Compound	Space group	Functional	Atomic volume [Å3/atom]
CuNiO2 (copper nickel oxide)	I4122	PET-MAD-S 1.6 (machine-learned potential)	10.2